Calculated properties

the gas-phase electron-impact dissociative ionization e + Cr(CO)5(OH2) → Cr(CO)5⁺ + H2O + 2e was studied in B2GP-PLYP-D3(BJ)//ωB97X-D3(BJ) (remark: not checked against measurements; a ground state's spin is unsure), where its thermochemical threshold Eth(0 K) equals 9.74 eV.
the gas-phase dissociative ionization e⁻ + SnCl2(OiPr) → SnCl2 + OiPr⁺ (rearranged) + 2 e⁻ was studied in CCSD(T)//ωB97X-D3(BJ) (remark: not checked against measurements), where its thermochemical threshold Eth(0 K) equals 7.15 eV.
Within PBE0-D3(BJ)//ωB97X-D3(BJ), the gas-phase dissociative electron attachment e⁻ + Co(acac)(CO) → Co(CO) + acac⁻ (acac: acetylacetonato) (remark: not checked against measurements) is found to have a thermochemical threshold Eth(0 K) of 1.85 eV.
Within CCSD(T)//ωB97X-D3(BJ), the gas-phase dissociative electron attachment e⁻ + MgPhCl → MgPh⁻ + Cl (remark: not checked against measurements) is found to have a thermochemical threshold Eth(0 K) of 3.65 eV.
Within CCSD(T)//ωB97X-D3(BJ), the gas-phase ion-pair formation e⁻ + Mo(NtBu)F → Mo(NtBu)⁺ + F⁻ + e⁻ (remark: not checked against measurements; some of this molecule's thresholds have a large triples correction) is found to have a thermochemical threshold Eth(0 K) of 8.86 eV.
Within PBE0-D3(BJ)//ωB97X-D3(BJ), the gas-phase dissociative ionization e⁻ + MnCp(CO)(SMe2) → MnCp(CO) + Me2S⁺ + 2 e⁻ (remark: not checked against measurements) is found to have a thermochemical threshold Eth(0 K) of 9.08 eV.
the gas-phase dissociative ionization e⁻ + BMe2(CH2Ph) → BMe(CH2Ph)⁺ (rearranged) + CH3 + 2 e⁻ was studied in r2SCAN-D4//ωB97X-D3(BJ) (remark: not checked against measurements), where its thermochemical threshold Eth(0 K) equals 9.76 eV.
the gas-phase dissociative ionization e⁻ + NbCl5(C2H4) → NbCl5 + C2H4⁺ + 2 e⁻ was studied in r2SCAN-D4//ωB97X-D3(BJ) (remark: not checked against measurements), where its thermochemical threshold Eth(0 K) equals 10.39 eV.
Within r2SCAN-D4//ωB97X-D3(BJ), the gas-phase dissociative ionization e⁻ + V(NHMe)4 → V(NHMe)3⁺ + NHMe + 2 e⁻ (remark: not checked against measurements) is found to have a thermochemical threshold Eth(0 K) of 9.10 eV.
the gas-phase dissociative electron attachment e⁻ + CuF(hfac) → CuF + hfac⁻ (hfac: hexafluoroacetylacetonato) was studied in PBE0-D3(BJ)//ωB97X-D3(BJ) (remark: not checked against measurements), where its thermochemical threshold Eth(0 K) equals -0.59 eV.
the gas-phase ion-pair formation e⁻ + V(NHMe)4 → V(NHMe)3⁻ + NHMe⁺ (rearranged) + e⁻ was studied in r2SCAN-D4//ωB97X-D3(BJ) (remark: not checked against measurements), where its thermochemical threshold Eth(0 K) equals 9.18 eV.
the gas-phase dissociative electron attachment e⁻ + PtF(acac) → Pt(acac)⁻ + F (acac: acetylacetonato) was studied in r2SCAN-D4//ωB97X-D3(BJ) (remark: not checked against measurements), where its thermochemical threshold Eth(0 K) equals 3.34 eV.
the gas-phase dissociative electron attachment e⁻ + SbCl2(OSiMe3) → SbCl(OSiMe3) + Cl⁻ was studied in B2GP-PLYP-D3(BJ)//ωB97X-D3(BJ) (remark: not checked against measurements), where its thermochemical threshold Eth(0 K) equals -0.01 eV.
Within r2SCAN-D4//ωB97X-D3(BJ), the process ZrCl3(NiPr2)(g) + e⁻ → ZrCl2(NiPr2)(g) + Cl⁺(g) + 2e⁻ (remark: not checked against measurements) is found to have a thermochemical threshold Eth(0 K) of 18.14 eV.
Within ωB97M-V//ωB97X-D3(BJ), the gas-phase dissociative ionization e⁻ + SeMe(tBu) → SeMe⁺ + tBu + 2 e⁻ (remark: not checked against measurements) is found to have a thermochemical threshold Eth(0 K) of 11.27 eV.
Within ωB97M-V//ωB97X-D3(BJ), the gas-phase dissociative ionization e⁻ + SbMe2(OSiMe3) → SbMe(OSiMe3) + CH3⁺ + 2 e⁻ (remark: not checked against measurements) is found to have a thermochemical threshold Eth(0 K) of 12.27 eV.